DFT results

amorphous Ta50Hf40Zr10 oxide
functional: r2SCAN meta-GGA
remark: a learned potential made the glass
low-frequency dielectric constant: 19.0

amorphous Ge34Te36Se30
functional: r2SCAN+rVV10
remark: a learned potential made the glass
dens.: 4.931 g/cm^3
Young's modulus of elasticity: 20.0 GPa
mean number of nearest neighbours: 2.69
mean nearest-neighbour bond distance: 2.535 Å
per-atom formation energy: -0.0610 eV atom⁻¹

amorphous Ge44Se33S23
functional: r2SCAN with HSE06's shift
remark: a learned potential made the glass; this method failed a lab check: Tauc gap, between like materials
calculated optical band gap (Tauc): 1.27 eV

amorphous Zn41Sn40Zr19 oxide
functional: r2SCAN with HSE06's shift
remark: a learned potential made the glass
index of refraction (n) for 633 nm light: 2.064

amorphous Hf93Sr7 oxide
functional: r2SCAN with HSE06's shift
remark: a learned potential made the glass
calculated optical band gap (Tauc): 5.40 eV
index of refraction (n) for 633 nm light: 2.080

a-Ta21.2Zr6.9Si1.8O70.2
functional: r2SCAN meta-GGA
remark: a learned potential made the glass
low-frequency dielectric constant: 18.7

amorphous germanium-arsenic-antimony-tellurium (31 at.% Ge, 25 at.% As, 13 at.% Sb and 31 at.% Te)
functional: r2SCAN meta-GGA
remark: a learned potential made the glass
low-frequency dielectric constant: 28.1

a-Zr18.4La8Hf4.2Ti4.2O65.3
functional: r2SCAN with HSE06's shift
remark: a learned potential made the glass
calculated optical band gap (Tauc): 4.63 eV
index of refraction (n) for 633 nm light: 2.146

amorphous Hf55Zr45 oxide
functional: r2SCAN meta-GGA
remark: a learned potential made the glass
low-frequency dielectric constant: 20.4

amorphous Ge35Te42.9Se22.1
functional: a learned potential
dens.: 4.954 g/cm^3
number density: 30.56 atoms/nm³
mean number of nearest neighbours per atom: 2.755

a-GeTe2Se
functional: r2SCAN+rVV10
remark: a learned potential made the glass
dens.: 5.007 g/cm^3
Young's modulus of elasticity: 17.8 GPa
mean number of nearest neighbours: 2.56
mean nearest-neighbour bond distance: 2.576 Å
per-atom formation energy: -0.0294 eV atom⁻¹

a-(Hf0.84Si0.16)O2
functional: r2SCAN+rVV10
remark: a learned potential made the glass
dens.: 8.152 g/cm^3
Young's modulus of elasticity: 126 GPa
average cation coordination number: 5.85
mean nearest-neighbour bond distance: 2.047 Å
per-atom formation energy: -3.59 eV atom⁻¹

a-Si18.5B8Ti5.1Mg4.7O63.8
functional: r2SCAN+rVV10
remark: a learned potential made the glass
dens.: 2.466 g/cm^3
Young's modulus of elasticity: 64.9 GPa
average cation coordination number: 3.99
mean nearest-neighbour bond distance: 1.681 Å
per-atom formation energy: -2.91 eV atom⁻¹

amorphous arsenic-selenium (31 at.% As and 69 at.% Se)
functional: r2SCAN meta-GGA
remark: a learned potential made the glass
low-frequency dielectric constant: 10.6

amorphous Hf94Al6 oxynitride with 26% N
functional: r2SCAN+rVV10
remark: a learned potential made the glass
dens.: 9.500 g/cm^3
Young's modulus of elasticity: 158 GPa
average cation coordination number: 5.98
mean nearest-neighbour bond distance: 2.108 Å
per-atom formation energy: -3.13 eV atom⁻¹

amorphous As41Te59
functional: r2SCAN+D3
remark: a learned potential made the glass
ΔE_form: 0.110 eV atom⁻¹

a-In23.6Ge9.9Ga4.6O62
functional: r2SCAN with HSE06's shift
remark: a learned potential made the glass
index of refraction (n) for 633 nm light: 1.996

a-Al16.4Si9.8B7.4Ca5.5O60.9
functional: r2SCAN meta-GGA
remark: a learned potential made the glass
low-frequency dielectric constant: 6.48

amorphous Al53B28Na14Ti5 oxide
functional: r2SCAN+rVV10
remark: a learned potential made the glass
dens.: 2.683 g/cm^3
Young's modulus of elasticity: 84.9 GPa
average cation coordination number: 4.22
mean nearest-neighbour bond distance: 1.837 Å
per-atom formation energy: -2.93 eV atom⁻¹

amorphous Ta94Si6 oxide
functional: r2SCAN with HSE06's shift
remark: a learned potential made the glass
calculated optical band gap (Tauc): 4.71 eV
index of refraction (n) for 633 nm light: 2.059

a-Al14.9Y13.8La7.1Si3.5O60.7
functional: r2SCAN meta-GGA
remark: a learned potential made the glass
ΔE_form: -3.461 eV atom⁻¹

a-Al21.6Si9.3Ti4.1La2.2O62.7
functional: r2SCAN meta-GGA
remark: a learned potential made the glass
low-frequency dielectric constant: 9.76

amorphous Ge30S50Te20
functional: r2SCAN with HSE06's shift
remark: a learned potential made the glass; this method failed a lab check: Tauc gap, between like materials
calculated optical band gap (Tauc): 1.32 eV

amorphous germanium-arsenic-tellurium-sulfur (47 at.% Ge, 15 at.% As, 29 at.% Te and 9 at.% S)
functional: r2SCAN+rVV10
remark: a learned potential made the glass
dens.: 5.161 g/cm^3
Young's modulus of elasticity: 34.6 GPa
mean number of nearest neighbours: 3.10
mean nearest-neighbour bond distance: 2.570 Å
per-atom formation energy: 0.0430 eV atom⁻¹

a-La28.6Al8Si3.6O55N4.8
functional: r2SCAN meta-GGA
remark: a learned potential made the glass
low-frequency dielectric constant: 22.3

amorphous germanium-silicon-arsenic-selenium (17 at.% Ge, 15 at.% Si, 8 at.% As and 60 at.% Se)
functional: r2SCAN with HSE06's shift
remark: a learned potential made the glass; this method failed a lab check: Tauc gap, between like materials
calculated optical band gap (Tauc): 1.78 eV

a-Hf20.8Al8.4Zr4.7La2.5O55.9N7.6
functional: r2SCAN+rVV10
remark: a learned potential made the glass
dens.: 7.658 g/cm^3
Young's modulus of elasticity: 152 GPa
average cation coordination number: 5.95
mean nearest-neighbour bond distance: 2.099 Å
per-atom formation energy: -3.36 eV atom⁻¹

a-Ta16.1Ti6.7Nb1.8Te5.8O69.7
functional: r2SCAN meta-GGA
remark: a learned potential made the glass
low-frequency dielectric constant: 20.4

amorphous Ti0.51La0.29Ge0.2O1.86
functional: r2SCAN+rVV10
remark: a learned potential made the glass
dens.: 4.763 g/cm^3
Young's modulus of elasticity: 92.0 GPa
average cation coordination number: 5.87
mean nearest-neighbour bond distance: 2.131 Å
per-atom formation energy: -3.15 eV atom⁻¹

amorphous Ge33Si33Te34
functional: r2SCAN with HSE06's shift
remark: a learned potential made the glass
index of refraction (n) for 1550 nm light: 4.148

amorphous Si66Y34 oxynitride with 39% N
functional: a learned potential
dens.: 3.656 g/cm^3
number density: 77.34 atoms/nm³
average cation coordination number: 4.856

a-Si26.7Al6.9Y6.9O30.4N29.2
functional: r2SCAN+rVV10
remark: a learned potential made the glass
dens.: 3.352 g/cm^3
Young's modulus of elasticity: 147 GPa
average cation coordination number: 4.45
mean nearest-neighbour bond distance: 1.886 Å
per-atom formation energy: -2.17 eV atom⁻¹